1. Ag2HgSiSe4 (space group Pmn21): HSE06 cell volume per atom 26.0 A^3/atom
2. magnesium gold indium sulfide (Mg$_{2}$AuInS$_{4}$) (space group Cm, monoclinic): HSE06 computed VBM–CBM gap 1.21 eV